Calculated properties

Q: What does ωB97M-V//ωB97X-D3(BJ) give for the gas-phase dissociation Hf(OiPr) → Hf + OiPr (remark: not checked against measurements; an atom's spin-orbit lowering may be too small)?
A: The bond dissociation energy at 0 K is 5.25 eV.

Task: estimate the DFT-PBEsol result for a lone molybdenum adatom on a pseudomorphic W monolayer film on Ru(0001) (remark: the same calculation in r2SCAN+rVV10 missed its lab check on metal adatoms; the added element's arrangement is assumed).
Answer: adsorption energy from the free atom (negative if bound) -6.300 eV

Q: What does DFT (LDA) give for boron-doped wurtzite AlN, 8.33% of cation sites, column-ordered along the c direction (unstrained Al44B4N48 supercell)?
A: The longitudinal sound speed along c at open circuit is 11.07 km/s.

Task: estimate the DD-PBE0 on HSE06 geometries result for the antimony-carbon pair (Sb_Si–C_i) in c-Si (charge 0, spin 1/2, about Cs symmetry, nucleus: Si with 1 C at 1.77 Å, 2 Si at 2.31 Å and 1 Sb at 2.67 Å, 2.74 Å from the atom with the most spin) (remark: the isotropic part lacks core polarization).
Answer: isotropic ²⁹Si hyperfine coupling a -28.0 MHz and axial ²⁹Si hyperfine coupling b (A∥ = a + 2b) 0.54 MHz

Q: What does r2SCAN + Boltzmann transport with a constant mean free path give for hexagonal Hf5CuPb3 (P6_3/mcm) (r2SCAN lattice parameters and atomic positions) (remark: this method missed its lab check; may not be converged; the bands' parts of the mean Hall coefficient nearly cancel, so unequal scattering could change even its sign; so anisotropic that a polycrystal's value can lie far from the mean)?
A: The apparent carrier density from the size of the mean Hall coefficient at 295 K is 12.3 ×10²² cm⁻³ and the Hall mobility at 295 K per nm of mean free path is 0.263 cm²/(V s).

Q: What does ωB97M-V/SMD//B3LYP-D4 give for the aqueous Al(OH)2(H2O)-SbH2 + HBr reaction (Al–Sb cleavage, AlSb cluster model) (reactants plus 3 explicit H2O, preformed etchant complex conc. 1 M, incoming group attaches to the metal first) (remark: this method missed its lab check; the change with temperature is unreliable; the metal has fewer neighbors than in many solids, so may react far more easily than its film; the metal may hold too few waters; ωB97M-V's barriers on metals are below measured ones)?
A: The Gibbs energy barrier at 80 °C (largest rise from the reactants or any minimum reached first) is 39.8 kJ/mol and the log10 of the Eyring rate per bond in s⁻¹ (80 °C, 1 mol/L of preassociated etchant) is 7.0.

Task: estimate the rev-vdW-DF2 result for the reaction Mo(N(CH3)2)4(g) + 0.3429 CH3CH2I(g) + 4/5 H2(g) → Mo(s) + 24/7 HN(CH3)2(g) + 0.3429 CH2CHI(g) + 2/7 C2H6(g) + 4/7 HCN(g) (remark: this method missed its lab check, putting depositions too far uphill).
Answer: electronic reaction energy -0.11 eV, reaction free energy with each gas at 1 bar (200 °C) -1.98 eV, reaction free energy with each gas at 1 bar (300 °C) -2.38 eV and reaction free energy with each gas at 1 bar (400 °C) -2.77 eV

Task: estimate the scalar-relativistic Hartree-Fock result for the isolated neutral Kr–Hg diatomic system (lowest electronic state found, relative to the separated-atom limit) (remark: not checked against measurements).
Answer: interaction energy (0.8 Å apart) 654.3 eV, interaction energy (0.9 Å apart) 405.3 eV, interaction energy (1 Å apart) 255.1 eV, interaction energy (1.1 Å apart) 164.4 eV, interaction energy (1.2 Å apart) 108.6 eV and interaction energy (1.3 Å apart) 73.33 eV